First-principles data

Formula & Symmetry & Theory & Tc within anisotropic Migdal-Eliashberg theory at the r2SCAN level [K] \\
\hline
TaGe & P213 & anisotropic Eliashberg theory in r²SCAN & 0.0 \\